Q: What does PET-OMAD-S+D3(BJ) (machine-learned potential) give for BGa<sub>5</sub>P<sub>6</sub> in Pmm2 (remark: without LO-TO splitting)?
A: The highest phonon wavenumber at q = 0 (without LO–TO splitting) is 679 cm⁻¹.

Task: estimate the DFT (PBEsol) result for BaO<sub>4</sub>Y<sub>2</sub> in Fd-3m (under biaxial strain of +1.5% in the (110) plane) (remark: without LO-TO splitting).
Answer: highest phonon wavenumber at q = 0 (without LO–TO splitting) 546 cm⁻¹

Task: estimate the DFT (PBEsol) result for InS<sub>2</sub>Sb in P4/mmm (remark: without LO-TO splitting).
Answer: highest phonon wavenumber at q = 0 (without LO–TO splitting) 210 cm⁻¹

Task: estimate the DFT (PBEsol) result for Ag<sub>3</sub>BiO<sub>6</sub>Tl<sub>2</sub> in C2/m (under biaxial strain of +0.8% in the (100) plane) (remark: without LO-TO splitting).
Answer: highest phonon wavenumber at q = 0 (without LO–TO splitting) 525 cm⁻¹

Q: What does r2SCAN meta-GGA give for CNZr<sub>4</sub> in Cmmm (remark: without LO-TO splitting)?
A: The highest phonon wavenumber at q = 0 (without LO–TO splitting) is 589 cm⁻¹.

Q: What does PBEsol+D3(BJ)-ATM give for Cs<sub>2</sub>H<sub>6</sub>InNa in Fm-3m (4.5 GPa) (remark: without LO-TO splitting)?
A: The highest phonon wavenumber at q = 0 (without LO–TO splitting) is 1499 cm⁻¹.

Task: estimate the optB88-vdW result for CsF<sub>6</sub>GeLi in P312 (remark: without LO-TO splitting).
Answer: highest phonon wavenumber at q = 0 (without LO–TO splitting) 562 cm⁻¹

Q: What does MACE-MPA-0 (machine-learned potential) give for Bi<sub>2</sub>Ca<sub>2</sub>O<sub>2</sub>Pb<sub>3</sub> in P-4m2 (remark: without LO-TO splitting)?
A: The highest phonon wavenumber at q = 0 (without LO–TO splitting) is 287 cm⁻¹.

Q: What does r2SCAN meta-GGA give for Au<sub>3</sub>MgZr<sub>2</sub> in P4/mmm (remark: without LO-TO splitting)?
A: The highest phonon wavenumber at q = 0 (without LO–TO splitting) is 234 cm⁻¹.

Task: estimate the DFT (PBEsol) result for Mo<sub>3</sub>V<sub>4</sub>W in Fmmm (remark: without LO-TO splitting).
Answer: highest phonon wavenumber at q = 0 (without LO–TO splitting) 312 cm⁻¹

Q: What does SevenNet-0 (machine-learned potential) give for Cd<sub>2</sub>Mg<sub>2</sub>Se<sub>5</sub>Zn in Imm2 (remark: without LO-TO splitting)?
A: The highest phonon wavenumber at q = 0 (without LO–TO splitting) is 266 cm⁻¹.

Task: estimate the SevenNet-l3i5+D3(BJ) (machine-learned potential) result for FLiO<sub>3</sub>Se in C2/m (remark: without LO-TO splitting).
Answer: highest phonon wavenumber at q = 0 (without LO–TO splitting) 964 cm⁻¹